First-principles data

compound, space group, case, functional, atomic volume [Å3/atom]
VTaS₅, Pm, at 5 GPa, r2SCAN, 19
NiPtRu₂, P3m1, -, SevenNet-0 (machine-learned potential), 13
Ru3PtRh2, P3m1, -1% biaxial strain in the (0001) plane, PET-OMat-S (machine-learned potential), 14
TiAuPdSn, F-43m, at 15 GPa, MACE-MPA-0 (machine-learned potential), 16